Simulation summary

According to rev-vdW-DF2, Ga_In (site 4 of 4) in BiSnAu3In4 (space group P3m1) (on 1 of 16 sublattice sites) (remark: doubtful: it includes the strain energy of another functional's geometry) has a ΔE_sub of 0.13 eV.
At the mBEEF level, Ga2Zn2YSr (space group P-3m1) (remark: doubtful: it includes the strain energy of another functional's geometry) shows an E_f of -0.55 eV atom⁻¹.